Calculated properties

hexagonal Mn₃Co (0001) surface in P6₃/mmc, 5.8 Å film
functional: DFT (PBEsol)
remark: doubtful
density of states within about 0.2 eV of the Fermi energy: 1.222 states/eV per atom
spin polarization near E_F: -5.55 %
maximum site-projected spin moment: 0.947 Bohr magnetons